First-principles data

* orthorhombic BePb3S3Se (Pmmm): DFT (r2SCAN) crystal density 6.925 g/cc, mean NN distance 2.688 Å, a 3.818 Å, lattice constant b 5.894 Å, lattice parameter c 8.586 Å, mean Be-site bond distance (CN = 6) 2.622 Å
* trigonal ZrV2Se4Te2 (P3m1), FM spin arrangement: mBEEF net magnetization 0.26 μB per atom
* trigonal Ba2ZnO3 (P-3m1): vdW-DF-C09 E_f -2.25 eV per atom
* tetragonal Fe2PtNi3 (P4/mmm): PET-OMat-S (machine-learned potential) Voigt–Reuss–Hill shear modulus 78.74 GPa, E_VRH 207.8 GPa, elastic stiffness constant C11 333.8 GPa, elastic stiffness constant C12 86.39 GPa, elastic stiffness constant C13 158.5 GPa, elastic stiffness constant C33 253.5 GPa